First-principles data

BaPd2Bi2 [P4/mmm]
functional: PET-OMat-S (machine-learned potential)
C44: 17.42 GPa
ν_VRH: 0.353
longitudinal acoustic velocity (polycrystalline average): 2.751 km s⁻¹
transverse sound velocity vt of the polycrystalline aggregate: 1.309 km s⁻¹
elastic Debye temperature θD: 144.4 K

tetragonal Al4PSbAs2 [I-4, No. 82], (001) in-plane biaxial strain of +2.4%, no out-of-plane cell relaxation
functional: GFN1-xTB (tight binding)
strain energy per atom: 11.31 meV per atom
mean in-plane normal stress in the tension-positive convention: 3.129 GPa